DFT results

tetragonal HfGeTe (P4/nmm, #129) / DFT (r2SCAN) / plasma frequency 3.7 eV / RMS Fermi speed 0.79 ×10⁶ m/s / ħω_ln 17 meV / λ-weighted rms phonon frequency √⟨ω²⟩ 20 meV / EPC constant λ × second moment of the phonon energy ⟨ω²⟩ 72 meV² / energy below which phonons contribute 50% of the EPC constant λ 18 meV